compound, space group, theory, result
TaNbB2, No. 38, r2SCAN, crystallographic density D_x 10.84 g/cm3; decomposition energy (negative if stable) -1 meV atom⁻¹; E_coh per atom 7.56 eV atom⁻¹; total density of states (TDOS) at E_F 0.22 per eV per atom
NaAlTe2, No. 140, r2SCAN, crystallographic density D_x 4.30 g/cm3; decomposition energy (negative if stable) 12 meV atom⁻¹; E_coh per atom 3.13 eV atom⁻¹